[an independent-particle absorption spectrum (r2SCAN, shifted to HSE06's gap)] elpasolite Cs2KAlF6, gap: HSE06, wavelength: 193, thickness: 500: computed absorption onset offset E_onset − E_g = 0.31 eV, difference in optical absorption threshold between polarizations = 0.00 eV, abs. coeff. (193 nm) = 0.00 per μm, photovoltaic efficiency limit for an absorber thickness of 500 nm = 0.0 %, 193 nm refractive index = 1.56, Δn(193 nm) = 0.000